First-principles data

When a C atom (in C3H7O2Si; bonded to 3 H and Si; one of 2 alike) of the adsorbed product of the step O-SiMe2(NMe2)* + HCOOH → O-SiMe2(O2CH)* + HNMe2 (earlier: SiMe2(NMe2)2 binds at O-H and loses NMe2 as HNMe2) on α-cristobalite SiO2(101) with 4.9 single silanols per nm² (coverage 0.61 per nm²) is calculated with PBEsol ΔSCF on r2SCAN+rVV10 geometries (remark: its lab check passed, but had no case like this; the product may have lower forms), the carbon 1s ionisation energy referred to the adsorbate-free surface's vacuum level after calibration against a single measured line is 290.11 eV.